When BaAu₂Bi₄ (#136) is calculated with r2SCAN+rVV10, the interband ε2 (3 eV) is 17 and the interband ε2 (5 eV) is 6.8. We ran r2SCAN+rVV10 on C₆H₇N₂NaO₆ (#2) and found that its calculated least direct gap is 3.10 eV. We ran r²SCAN on Fe₂MoSi (#123) and found that its mean interband ε2 from 800 to 2500 nm is 40. When Ba3Ta2Se9 (P21/c) is calculated with r2SCAN+rVV10, the energy above hull is 0.0 meV/atom, the cohesive energy is 4.92 eV/atom, the density is 6.19 g/cm³ and the formation energy with spin-orbit coupling is -1.512 eV/atom.